Within PBE0-D3(BJ)//ωB97X-D3(BJ), the gas-phase dissociation SiMe3(OCH2CF3) → SiMe2(OCH2CF3) + CH3 (remark: not checked against measurements) is found to have a bond dissociation energy at 0 K of 3.84 eV.

Within ωB97M-V on a saddle from the learned potential OrbMol-v2, the metathesis reaction IrF₆ + BH₃ → IrHF₅ + BH₂F in the gas phase (remark: not checked against measurements; DFT didn't confirm this saddle; strong spin-orbit coupling is left out) is found to have a transition-state electronic energy relative to the separated reactants (quartet path, step 1 of 2) of -35.1 kJ/mol.

A Ga atom (bonded to 4 O; 3.71 Å from the defect) at interstitial H (charge -1; as H on metal; nearest metals Zn at 1.5 Å, In at 2.0 Å, In at 3.3 Å, Zn at 3.6 Å and In at 3.7 Å) in amorphous In-Ga-Zn oxide (In:Ga:Zn = 1:1:2) was studied in r2SCAN (remark: such values missed their lab check; a learned potential made the glass; usually not the lowest form at this charge; includes a lasting rearrangement of the glass), where its quadrupole coupling C_Q of ⁷¹Ga equals 11.8 MHz and its field-gradient asymmetry η equals 0.83.

H₂(a) → 2 H(a) over Ir(111) predosed with Zn to 15.5 atoms/nm² (in-plane cell area 1.03 nm²) was studied in optB88-vdW//rev-vdW-DF2 (remark: not checked against measurements), where its reaction energy (each species adsorbed separately) equals 0.93 eV.

Within a collision-limit estimate on r2SCAN-D4//PBE0-D3(BJ), the gas-phase reaction BEt3 → BEt2 + Et (remark: not checked against measurements) is found to have a log10 of an upper bound on the high-pressure rate constant in s⁻¹ (200 °C) of -21.2, a log10 of an upper bound on the high-pressure rate constant in s⁻¹ (300 °C) of -13.9 and a log10 of an upper bound on the high-pressure rate constant in s⁻¹ (400 °C) of -8.7.

Within transition-state theory on r2SCAN+rVV10, HfI4 adsorbed on a full inhibitor layer of aniline (bound by aniline → C6H6N* + ½ H2; 1.9 per nm²) on clean Ru(0001) surface (cell footprint 1.57 nm², gas pressure set to 10 Pa) (remark: not checked against measurements; with estimated vibrations) is found to have a log10 of the equilibrium fractional coverage by the intact molecule, ignoring reactions (250 °C) of 0.0.

WOF₄* → WOF₃* + F* on the Si-terminated tetragonal WSi₂(112) surface was studied in rev-vdW-DF2 (remark: this method missed its lab check; the saddle is mainly another motion than the bond's breaking), where its activation barrier from the adsorbed reactant equals 0.03 eV and its energy of the transition state relative to the gas-phase reactant equals -0.53 eV.

gas-phase ZrH₃ fragmenting into ZrH₂ and atomic hydrogen was studied in ωB97M-V//ωB97X-D3(BJ) (remark: not checked against measurements), where its bond dissociation energy at 0 K equals 3.12 eV.

The etch step *Si + *NH2 + HF(g) → *Si-F + NH3(g) (HF turning NH2 into NH3; once the site has reacted with 2 HF) on unpassivated β-Si₃N₄ (0001) surface (simulation cell of 1.50 nm²) was studied in r2SCAN+rVV10 (remark: not checked against measurements; other bonds change too; the surface is metastable, as it has a lower form), where its reaction energy (from the separated reactants to the separated products) equals -0.39 eV.

Within r2SCAN, an O atom (bonded to 2 In, 1 Ga and 1 Zn; 3.42 Å from the defect) at an O vacancy holding one H (charge -1; as H on metal; the missing O was bonded to 1 In, 1 Ga and 1 Zn; nearest metals In at 1.8 Å, Zn at 1.9 Å, Ga at 2.1 Å, In at 2.7 Å and In at 3.5 Å) in glassy InGaZnO₄ (remark: not checked against measurements; a learned potential made the glass; it may ionize in a larger cell; metals trap two of the electrons, and in HSE06 such forms are almost never as stable as charge +1; without the cell's charged background, about 0.2 eV higher per unit of positive charge; with the core hole its sign may differ) is found to have an initial-state O 1s binding-energy shift (relative to its element's mean in the defect-free film) of 0.59 eV and an initial-state O 1s binding-energy shift (relative to the same atom without the defect) of -0.01 eV.

Within LDA, polar orthorhombic (Pca21) Hf0.5Zr0.5O2 with C on 6.25% of the cation sites (stress-free, one quasi-random Hf15Zr15C2O64 cell, single domain, axis 1 the long one and 3 along the polarization as counted from fluorite) (remark: not checked against measurements) is found to have a piezoelectric constant e33 of -0.87 C/m², a piezoelectric constant e31 of -0.90 C/m², a piezoelectric constant e32 of -1.04 C/m², a piezoelectric constant e15 of -0.12 C/m² and a piezoelectric constant e24 of 0.57 C/m².

The band of the antisymmetric N-H stretch of NH2 bonded to two Hf (4 modes per cell) on aminated monoclinic HfO2(001), with 3.8 bridging NH2 and 3.8 bridging OH per nm² (in-plane cell area of 1.1 nm²) was studied in PBEsol (remark: not checked against measurements), where its infrared intensity (per cell, field normal to the surface) equals 7.6 km/mol.